Computed values

We ran PBEsol ΔSCF on r2SCAN+rVV10 geometries on a surface Ni atom (bonded to H and 9 Ni; level with the adsorbate-free surface's top heavy atom; one of 2 alike) beside the adsorbed product of the step SiH4 → SiH3* + H* on bare Ni(111) slab (θ = 1.20 nm⁻²) (remark: its lab check passed, but had no case like this; its calibration, in a metal, may not carry over; the product may have lower forms; about the mean of a spin-split line) and found that its EB(Ni 2p3/2) (EF = 0, calibrated to one experimental line) is 851.88 eV.
We ran PBEsol ΔSCF on r2SCAN+rVV10 geometries on a surface Ni atom (bonded to 4 Si, and to Hf of the adsorbate; 0.1 Å below the adsorbate-free surface's top heavy atom) beside intact adsorbed Hf(NMe2)4 on clean NiSi(010) surface (indexed in Pnma with b as the shortest axis) (θ = 0.44 nm⁻²) (remark: its lab check passed, but had no case like this; the thin slab distorts; the surface is metastable, as it has a lower form; partly dissociated, with a bond stretched by over 18%; its calibration, in a metal, may not carry over) and found that its EB(Ni 2p3/2) (EF = 0, calibrated to one experimental line) is 853.03 eV.